DFT results

1. bare Ru(0001), reaction Ti(NMe2)4 → C8H23N4Ti* + H* (by C-H scission; Ti(NMe2)4 = tetrakis(dimethylamido)titanium) at a full inhibitor layer of bis(dimethylamino)dimethylsilane (bound by SiMe2(NMe2)2 → SiC6H17N2* + ½ H2; 1.9 per nm²), 1.57 nm² cell, gas at 10 Pa: transition-state theory on rev-vdW-DF2//r2SCAN+rVV10 (remark: not checked against measurements; assumes that the H is carried off; the inhibitors move aside, over an unknown barrier; with estimated vibrations) log10 of the net turnover frequency in s⁻¹ at 150 °C, neglecting competing reactions -15.5, log10 of the net turnover frequency in s⁻¹ at 250 °C, neglecting competing reactions -13.9, log10 of the net turnover frequency in s⁻¹ at 350 °C, neglecting competing reactions -12.7
2. a-Si₃N₄ slab terminated by NH₂ (4.3 nm⁻²) and NH (4.3 nm⁻²), reaction N-H* + SiMe3(NMe2) → N-SiMe3* + HNMe2 (SiMe3(NMe2) = (dimethylamino)trimethylsilane), at a gas pressure of 10 Pa, in a 1.16 nm² simulation cell: transition-state theory on ωB97M-V//r2SCAN+rVV10 (remark: r2SCAN+rVV10 missed its lab check on sticking probabilities; its edge-sharing tetrahedra may be unusually reactive; one patch of a glass that a learned potential made; the slab has a lower form) log10 of the net turnover frequency in s⁻¹ at 150 °C, neglecting competing reactions -10.8, log10 of the net turnover frequency in s⁻¹ at 250 °C, neglecting competing reactions -9.1, log10 of the net turnover frequency in s⁻¹ at 350 °C, neglecting competing reactions -8.0, log10 of the net turnover frequency in s⁻¹ at 450 °C, neglecting competing reactions -7.2
3. a-SiO₂ with an OH site density of 4.1 sites/nm², reaction O-H* + Mo(C6H6)2 → O-Mo(C6H6)(C6H6·H)* at a full inhibitor layer of (dimethylamino)trimethylsilane (bound by SiMe3(NMe2) + H* → SiC3H9* + C2H7N; 2.8 per nm²), at a gas pressure of 10 Pa, in a 1.45 nm² simulation cell: transition-state theory on HSE06-D3(BJ)//r2SCAN+rVV10 (remark: not checked against measurements; a spectator ligand has slipped on or left its metal; a structure isn't fully relaxed; one patch of a glass that a learned potential made; the product can fall back, so it assumes a further step that takes 1 s; the slab has a lower form; with estimated vibrations) log10 of the net turnover frequency in s⁻¹ at 150 °C, neglecting competing reactions -37.6, log10 of the net turnover frequency in s⁻¹ at 250 °C, neglecting competing reactions -33.1, log10 of the net turnover frequency in s⁻¹ at 350 °C, neglecting competing reactions -30.1
4. a-HfO₂ with an OH site density of 6.7 sites/nm², reaction O-H* + AlMe2(OiPr) → O-AlMe(OiPr)* + CH4 (AlMe2(OiPr) = isopropoxodimethylaluminium), at a gas pressure of 10 Pa, in a 1.19 nm² simulation cell: transition-state theory on ωB97M-V//r2SCAN+rVV10 (remark: r2SCAN+rVV10 missed its lab check on sticking probabilities; includes a rearrangement of the surface; one patch of a glass that a learned potential made; with estimated vibrations) log10 of the net turnover frequency in s⁻¹ at 150 °C, neglecting competing reactions -0.5, log10 of the net turnover frequency in s⁻¹ at 250 °C, neglecting competing reactions 2.1, log10 of the net turnover frequency in s⁻¹ at 350 °C, neglecting competing reactions 3.7, log10 of the net turnover frequency in s⁻¹ at 450 °C, neglecting competing reactions 4.2
5. amorphous Al2O3 with 7.2 OH per nm², reaction O-[C4H12NSi]* + HfCl4 → O-HfCl3* + [C4H12NSi]Cl at a full inhibitor layer of bis(dimethylamino)dimethylsilane (bound by SiMe2(NMe2)2 + H* → SiC4H12N* + C2H7N; 1.8 per nm²), 1.11 nm² cell, gas at 10 Pa: transition-state theory on ωB97M-V//r2SCAN+rVV10 (remark: not checked against measurements; an unconfirmed saddle; one patch of a glass that a learned potential made; the separated products may be too high; the slab has a lower form; with estimated vibrations) log10 of the net turnover frequency in s⁻¹ at 150 °C, neglecting competing reactions -12.3, log10 of the net turnover frequency in s⁻¹ at 250 °C, neglecting competing reactions -7.5, log10 of the net turnover frequency in s⁻¹ at 350 °C, neglecting competing reactions -5.3
6. bare W(110) surface, reaction Ta(NtBu)(NMe2)3 → Ta(NtBu)(NMe2)2* + NMe2* (Ta(NtBu)(NMe2)3 = (tert-butylimido)tris(dimethylamido)tantalum) at a full inhibitor layer of (dimethylamino)trimethylsilane (bound by SiMe3(NMe2) → SiC5H14N* + ½ H2; 2.0 per nm²), less one molecule per cell,, at a gas pressure of 10 Pa, in a 1.48 nm² simulation cell: transition-state theory on optB88-vdW//r2SCAN+rVV10 (remark: not checked against measurements; the product can fall back, so it assumes a further step that takes 1 s; with estimated vibrations) log10 of the net turnover frequency in s⁻¹ at 150 °C, neglecting competing reactions 0.0, log10 of the net turnover frequency in s⁻¹ at 250 °C, neglecting competing reactions -1.5, log10 of the net turnover frequency in s⁻¹ at 350 °C, neglecting competing reactions -4.3